pristine W(110), surface W atom (bonded to 10 W, and to Cl and Hf of the adsorbate; 0.1 Å above the adsorbate-free surface's top heavy atom; one of 3 alike) beside the adsorbed product of the step HfCl4 → HfCl3* + Cl*, adsorbed at an areal density of 0.88/nm²; PBEsol ΔSCF on r2SCAN+rVV10 geometries (remark: its lab check passed, but had no case like this; the product may have lower forms); binding energy of the W 4f7/2 photoemission line (zero at the Fermi level, calibrated using one measured line) 31.27 eV; W 4f7/2 chemical shift referenced to the substrate's own W 4f7/2 line -0.12 eV